{"formula": "cubic diamond (carbon)", "case": "substitutional lithium, net spin moment: 3 μB for charge 0, 2 μB for charge -1", "xc": "DD-r2SCAN", "remark": "the spin is unsure; such values missed their lab check", "emission linewidth at 0 K for electron capture by the 0 charge state [eV]": 0.27, "luminescence band width at 0 K for capture of a hole by the defect with charge -1 [eV]": 0.24}